Computed values

crystal, system, theory, remark, result
the reaction Rh(cod)(Cp)* + O* → Rh(Cp)* + cyclo[CH(O)CH2CH2CHCHCH2CH2CH]* on Rh(111), "cod: 1,5-cyclooctadiene", optB88-vdW//rev-vdW-DF2, this method puts whole depositions too far uphill, reaction energy at infinite separation of the adsorbed species -0.69 eV
aluminum–ligand bond scission Al(CH3CH(CH2)CH3)I2* → AlI2* + CH3CH(CH2)CH3* on Al/Sc-terminated Al3Sc(111), -, optB88-vdW//rev-vdW-DF2, this method puts whole depositions too far uphill, reaction energy at infinite separation of the adsorbed species 0.55 eV
reaction between adsorbed cyclo[C(C(CH2)(CH3))CHCHC(CH3)(O)CHCH] and adsorbed O that yields adsorbed cyclo[C(C(CH)(CH3))CHCHC(CH3)(O)CHCH] and OH on Ru(10-11), -, rev-vdW-DF2, not checked against measurements, reaction energy at infinite separation of the adsorbed species 0.48 eV
ring-opening step cyclo[CCCH(O)CHCHCH]* -> CHCHCHCCCHO* on the Ir(211) surface, -, rev-vdW-DF2, not checked against measurements, reaction energy at infinite separation of the adsorbed species -0.31 eV
a-SiO2 (4.1 OH/nm²), "reaction O-H* + MoCl5 → O-MoCl4* + HCl at a full inhibitor layer of butanoic acid (bound by nPrCOOH + OH* → C4H7O2* + H2O; 3.4 per nm²), 1.45 nm² surface unit cell", rev-vdW-DF2//r²SCAN+rVV10, not checked against measurements; one patch of a glass that a learned potential made; the separated products may be too high; the slab has a lower form, energy of the separated products relative to the separated reactants 1.47 eV
"CNH2_ad → CNH_ad + H_ad on RhSi(011) (MnP-type, Si-terminated, axes b < a < c)", -, rev-vdW-DF2, not checked against measurements, reaction energy at infinite separation of the adsorbed species -0.05 eV
pristine Co(0001), "reaction C4H9S* + H2O → BuSH + OH* at a full inhibitor layer of butanethiol (bound by BuSH → C4H9S* + ½ H2; 6.1 per nm²), 1.47 nm² surface unit cell", r²SCAN+rVV10, this method missed its lab check on layers' densities and losses, "reaction energy to the adsorbed products, relative to the separated reactants 0.99 eV; energy of the separated products relative to the separated reactants 1.96 eV; by-product desorption energy 0.97 eV"
amorphous HfO2 with 6.7 OH per nm², "reaction O-H* + Hf(NEtMe)4 → O-Hf(NEtMe)3* + HNEtMe (Hf(NEtMe)4 = tetrakis(ethylmethylamido)hafnium) at a full inhibitor layer of butanethiol (bound by BuSH + OH* → C4H9S* + H2O; 3.3 per nm²), 1.19 nm² cell", rev-vdW-DF2//r²SCAN+rVV10, "not checked against measurements; a surface atom is drawn up, over an unknown barrier; one patch of a glass that a learned potential made", "reaction energy to the adsorbed products, relative to the separated reactants -0.31 eV"
"stepped 4H-SiC(0001) surface with bilayer steps, H-terminated except at the reaction site", "reaction SiHCl3(g) → SiHCl2* + Cl* (dissociative adsorption) at two neighbouring atoms of a step's edge (bare C and bare C), surface cell area 2.62 nm²", ωB97M-V//r²SCAN+rVV10, not checked against measurements, E_rxn (product vs. separated reactants) -1.99 eV
the reaction CCCCC* → CCC* + C2* on Si-terminated NbSi2(10-12), -, optB88-vdW//rev-vdW-DF2, not checked against measurements; the surface itself rearranges, reaction energy at infinite separation of the adsorbed species -0.35 eV
the reaction CH3NC(CH2)NCH3* → CH3NCNCH3* + CH2* on Si-terminated CoSi2(111) precovered with 16.1 Si per nm², 1.12 nm² cell, r²SCAN+rVV10//rev-vdW-DF2, not checked against measurements, reaction energy at infinite separation of the adsorbed species 1.18 eV
CH2CH* fragmentation step giving CH2* + CH* on an Mo(321) slab, -, rev-vdW-DF2, not checked against measurements, reaction energy at infinite separation of the adsorbed species -0.09 eV
Al(CH3)2Cl* + IrF6* -> Al(CH3)2ClF* + IrF5* on Al/Ir-terminated IrAl (110), -, RPBE//rev-vdW-DF2, this method puts whole depositions too far uphill; the surface itself rearranges, reaction energy at infinite separation of the adsorbed species -2.44 eV
amorphous Al2O3 with 7.2 OH per nm², "reaction C6H6N* + H2O → aniline + OH* at a full inhibitor layer of aniline (bound by aniline + OH* → C6H6N* + H2O; 4.5 per nm²), 1.11 nm² cell", optB88-vdW//r²SCAN+rVV10, r2SCAN+rVV10 missed its lab check on layers' densities and losses; one patch of a glass that a learned potential made; the slab has a lower form, "reaction energy to the adsorbed products, relative to the separated reactants -0.68 eV; energy of the separated products relative to the separated reactants -0.02 eV; by-product desorption energy 0.66 eV"
the reaction Al(CH3CH(CH2)CH3)2I* → Al(CH3CH(CH2)CH3)I* + CH3CH(CH2)CH3* on Al-terminated Al3Ti(110), -, r²SCAN+rVV10//rev-vdW-DF2, this method puts whole depositions too far uphill, reaction energy at infinite separation of the adsorbed species -0.20 eV
the reaction TaF5* + AlCl2* → TaF4* + AlCl2F* on Al-terminated Al3Ta(110), -, optB88-vdW//rev-vdW-DF2, this method puts whole depositions too far uphill, reaction energy at infinite separation of the adsorbed species -0.86 eV
bare W(110), "reaction Mo(NtBu)2(NMe2)2 → Mo(NtBu)2(NMe2)* + NMe2* (Mo(NtBu)2(NMe2)2 = bis(tert-butylimido)bis(dimethylamido)molybdenum) at a full inhibitor layer of 3-hexyne (bound by hexyne → C6H9* + ½ H2; 3.4 per nm²), less one molecule per cell,, 1.48 nm² cell", r²SCAN+rVV10, "not checked against measurements; a product has no bond to the surface, and might desorb; other bonds change too; the inhibitors move aside, over an unknown barrier", "reaction energy to the adsorbed products, relative to the separated reactants -0.11 eV"
MoO2I2_ads → MoOI2_ads + O_ads on silicon-terminated Mo5Si3(110), -, optB88-vdW//rev-vdW-DF2, this method puts whole depositions too far uphill, reaction energy at infinite separation of the adsorbed species -1.03 eV
the reaction AlCpI2* → AlCpI* + I* on Al-terminated γ-TiAl(110), -, optB88-vdW//rev-vdW-DF2, this method puts whole depositions too far uphill, reaction energy at infinite separation of the adsorbed species -0.28 eV
clean Si(001)-2×1, "reaction H2Se(g) → SeH* + H* (dissociative adsorption) at neighbouring atoms of two dimers in one row (bare Si and bare Si), 2.36 nm² cell", rev-vdW-DF2//r²SCAN+rVV10, "not checked against measurements; a state with two lone dangling bonds may have a lower, spin-polarized form", E_rxn (product vs. separated reactants) -2.21 eV
a-Ta2O5 (4.7 OH/nm²), "reaction Hf(NO3)4 → Hf(NO3)3* + NO3* (with one of the surface's OH pulled off it and onto the Hf), 1.27 nm² surface unit cell", HSE06-D3(BJ)//r²SCAN+rVV10, not checked against measurements; one patch of a glass that a learned potential made; the slab has a lower form, "reaction energy to the adsorbed products, relative to the separated reactants -1.88 eV"
the reaction CoCp(CO)2* → Co(cyclo[CCHCHCHCH])(CO)2* + H* on Al/Co-terminated CoAl(110), -, r²SCAN+rVV10//rev-vdW-DF2, this method puts whole depositions too far uphill; the program warned about an electronic state; the slab's lower magnetic state isn't used, reaction energy at infinite separation of the adsorbed species -0.61 eV
the reaction MoOBr4* → MoOBr3* + Br* on Mo/Si-terminated tetragonal MoSi2(110), -, RPBE//rev-vdW-DF2, this method puts whole depositions too far uphill, reaction energy at infinite separation of the adsorbed species -0.62 eV
surface reaction CH3NH_ads → CH3_ads + NH_ads at the Co/Si-terminated (100) surface of CoSi, -, RPBE//rev-vdW-DF2, not checked against measurements, reaction energy at infinite separation of the adsorbed species 0.32 eV